First-principles data

* interstitial O near the interface of monoclinic ZrO2(001) on amorphous SiO2, 4.1 Å into the amorphous SiO2 from interface 1, bonded to 2 Si at charge 0, bonded to 2 Si at charge -2: DFT-HSE06 (remark: one site in one model; includes a wider rearrangement of the stack; the defect moves or rebonds away from this site; not converged with the cell's size; its depth differs with its charge; this method missed its lab check) (0/-2) charge transition level above the VBM of monoclinic ZrO2 2.78 eV, (0/-2) charge transition level below the CBM of monoclinic ZrO2 2.43 eV, Et − Ev (0/-2), a-SiO2 3.33 eV, EC − Et (0/-2, a-SiO2) 4.14 eV